Calculated properties

We ran BEEF-vdW on rescaled rev-vdW-DF2 geometries on the TiSi(210) slab with one Cu atom substituted at the Si site 5.0 Å below its Si/Ti-terminated surface (setting with a > c > b) (remark: the same calculation in rev-vdW-DF2 missed its lab check on pure metals) and found that its E$_{sub}$ (Cu replacing Si, solid Cu and Si as references) is 1.40 eV.
When Rh migration by the interstitial mechanism in RuSi in Pm-3m is calculated with RPBE on r2SCAN geometries (remark: not checked against measurements), the migration energy for three-dimensional diffusion is 0.51 eV and the solution energy at the highest saddle point, relative to bulk Rh is 6.85 eV.
When an ordered monolayer of the alcohol C4H10O (R-OH → RO* + H*, R = butyl, H* on a surface anion) on adsorbate-free monoclinic ZrO$_{2}$(001) surface (surface density 3.73 molecules per nm², 1 in each cell) is calculated with optB88-vdW on rev-vdW-DF2 geometries (remark: this kind of calculation missed its lab check; such changes were mostly too negative; the surface may rebuild to a lower form), the work function shift ΔΦ on coating (vacuum-level step, excluding band bending) is -1.30 eV.
We ran rev-vdW-DF2 on r2SCAN+rVV10 geometries on the reaction Ga-O + HF → Ga-F + H-O of one molecule with one Ga-O bond in Ga$_{2}$O$_{3}$ with an amorphous structure (single 1.79 Å bond picked for low TS energy, attacked Ga 4-fold coordinated by O, leaving O 2-fold coordinated by Ga, bond angle at that O 103°) (remark: not checked against measurements; a learned potential made the glass; the search is unsure in glasses with a metal) and found that its ΔE(free molecule + empty glass → pre-reaction complex) is -0.66 eV.
We ran r2SCAN on a dangling bond of O3≡Si• type near the SiO$_{2}$/Si$_{0.5}$Ge$_{0.5}$(001) interface (Si$_{0.5}$Ge$_{0.5}$ strained to Si) (3.6 Å into the amorphous SiO2 from interface 2, total charge 0, reaction: Si-H + H2O → Si-OH + H2) (remark: one path at one site in one model; an end point may not be fully relaxed; the products have a lower arrangement; not checked against measurements) and found that its reverse barrier is 2.00 eV and its reaction energy, ΔE is -0.49 eV.
When the reaction NH3* → NH2* + H* on Si-terminated NbSi2(10-12) precovered with 5.9 N per nm² (1.53 nm² cell) is calculated with optB88-vdW//rev-vdW-DF2 (remark: the same calculation in rev-vdW-DF2 missed its lab check on clean surfaces' barriers; the layer has a lower arrangement that the search missed; the surface itself rearranges; counts from the reactant's rearranged layer; the top may be too high, as its layer is in a higher form than the reactant's; any barrier to entering the layer is left out), the saddle-point energy with respect to the gaseous reactant is 0.09 eV.
When Zr$_{\mathrm{In}}$–O$_{\mathrm{i}}$ in cubic In$_{2}$O$_{3}$ (charge 0, spin 1/2, on the In site with 6 O at a mean 2.19 Å, about C1 symmetry, nucleus: O with 1 Zr at 2.01 Å, 1 O at 2.09 Å and 1 In at 2.10 Å, part of the defect and with the most spin) is calculated with HSE06 (remark: this charge is never the stable one), the ¹⁷O Fermi contact term is -48.0 MHz, the anisotropic part b of the ¹⁷O hyperfine interaction (A∥ = a$_{iso}$ + 2b) is -92.0 MHz, the ¹⁷O quadrupole coupling constant is -9.41 MHz, the nuclear quadrupole coupling asymmetry η is 0.49, the atomic spin population (Voronoi partitioning) is 0.573 electrons and the net s-electron spin within the atom's projector augmented-wave sphere is 0.010 electrons.
When an O atom (of a hydroxyl; neighbours Zn at 2.06 Å (which has 4 O), In at 2.20 Å (6 O), In at 2.32 Å (6 O); H at 0.983 Å; 0.98 Å from the defect) at interstitial H (charge +1; as a hydroxyl; nearest metals Zn at 2.4 Å, Ga at 2.4 Å, In at 2.6 Å, In at 2.6 Å and In at 2.7 Å) in amorphous oxide with a metal composition of In:Ga:Zn = 1:2:1 is calculated with r2SCAN (remark: such values missed their lab check; a learned potential made the glass), the ¹⁷O quadrupole coupling constant (C_Q) is -4.93 MHz and the asymmetry parameter of the nuclear quadrupole interaction is 0.53.
When gaseous CH2Cl (name: chloromethyl radical) is calculated with G0W0@ωB97X-D3(BJ)//ωB97X-D3(BJ) (remark: not checked against measurements), the binding energy of occupied level 1, counted from the highest, with levels of like energy grouped is 8.9 eV, the binding energy of occupied level 2, counted from the highest, with levels of like energy grouped is 11.9 eV, the binding energy of occupied level 3, counted from the highest, with levels of like energy grouped is 12.7 eV, the binding energy of occupied level 4, counted from the highest, with levels of like energy grouped is 13.7 eV, the binding energy of occupied level 5, counted from the highest, with levels of like energy grouped is 15.4 eV and the binding energy of occupied level 6, counted from the highest, with levels of like energy grouped is 16.5 eV.
We ran PBEsol on the band of the torsion of OH bonded to Si (one mode per cell) at the reacting site before the step Zn-O-H* + HfCl4 → Zn-O-HfCl3* + HCl (earlier: ZnMe2 binds at O-H and loses Me as CH4, then H2O replaces the grafted group's Me with OH, releasing CH4) on α-cristobalite SiO$_{2}$(101) surface with 4.9 single silanol groups per nm² (cell area 1.6 nm²) (remark: not checked against measurements) and found that its IR intensity per cell with the field normal to the surface is 33 km/mol.
When gaseous Si(NMe2)(OH) (name: (dimethylamido)(hydroxo)silicon) is calculated with binary-encounter-Bethe (BEB) theory on G0W0 levels//ωB97X-D3(BJ) (remark: this method missed its lab check), the maximum total ionisation cross section by electron impact is 13.8 Å².
We ran PBEsol ΔSCF on r2SCAN+rVV10 geometries on an O atom (in a molecule with no bond to the surface; bonded to H and O; donating an H bond to N; one of 2 alike) of intact adsorbed H2O2 on β-Si3N4(0001) with 6.0 NH2 and 6.0 NH per nm² (coverage 0.67 per nm²) (remark: not checked against measurements; less sure, as electrons probably drifted into a level that the hole pulls down) and found that its O 1s core-level shift with respect to O bound to H and another O in gaseous H$_{2}$O$_{2}$ is -4.27 eV.
When Na on Mg's site next to a vacancy of O in MgO in Fm-3m (charge -1) is calculated with r2SCAN (remark: such values missed their lab check), the average change in oxygen 1s binding energy from its perfect-crystal value for 4 atoms 2.5 Å from the defect center (initial-state approximation) is -0.84 eV and the O 1s XPS binding energy shift from the pristine host (initial-state approximation, one atom 3.3 Å away from the defect center) is -0.84 eV.
When the reaction Al(N(CH3)2)(Me-amd)* → Al(N(CH3)2)* + Me-amd* on Al-terminated NiAl(100) (Me-amd: N,N'-dimethylacetamidinate) is calculated with optB88-vdW//rev-vdW-DF2 (remark: this method puts whole depositions too far uphill), the reaction energy with each species adsorbed separately is -0.27 eV.
When the reaction B(C2H5)3(g) + H* → B(C2H5)2* + C2H6(g) (exchange with a surface group; the molecule's C atom bonds to the surface group's H atom, and the rest of the molecule stays on the surface) at a surface N atom on H-terminated GaN(000$\bar{1}$) (H coverage of 3/4 monolayer, surface supercell of 1.05 nm²) is calculated with transition-state theory on rev-vdW-DF2//r2SCAN+rVV10 (remark: not checked against measurements), the lg(k/s⁻¹), adsorbed state → TS, at 700 °C is 2.1, the lg(k/s⁻¹), adsorbed state → TS, at 900 °C is 3.9 and the lg(k/s⁻¹), adsorbed state → TS, at 1100 °C is 5.2.
When the reaction Cu(P(CH3)3)(acac)* → Cu(CH3C(O)CHC(CH2)O)(P(CH3)3)* + H* on Al-terminated θ-CuAl2(001) precovered with 1.6 acac per nm² (1.83 nm² cell, acac: acetylacetonate) is calculated with harmonic transition-state theory on RPBE//rev-vdW-DF2 (remark: the surface itself rearranges; an adsorbed state may be short-lived; it may split as it lands; may be too fast, as any rise to the separated fragments isn't counted), the log10 k$_{f}$(200 °C) in s⁻¹ is -3.4, the log10 k$_{f}$(300 °C) in s⁻¹ is -0.5 and the log10 k$_{f}$(400 °C) in s⁻¹ is 1.5.